First-principles data

Q: What does r2SCAN+rVV10 give for HfCl4 adsorbed on a free monolayer of MoS2 (coverage 0.72 per nm², intact)?
A: The Q_Bader(adsorbate), net is -0.01 e and the adsorption-induced vacuum level shift is 0.04 eV.